Computed values

La2MgCu2 (P4/mbm), (201) face, terminated by Cu over La; DFT-r2SCAN; mean in-plane tensile surface stress 0.7 N/m
Sc5Se6 (C2/m), (131) face, terminated by Sc5Se6 over Sc5Se6; DFT-r2SCAN; mean in-plane tensile surface stress 1.3 N/m
BaSrAuAs (F-43m), (110) face, terminated by BaSrAuAs over BaSrAuAs; r²SCAN+rVV10; mean in-plane tensile surface stress 0.9 N/m
MnRhSi (Pnma), (100) face, terminated by Mn over Rh; DFT-r2SCAN; mean in-plane tensile surface stress -0.1 N/m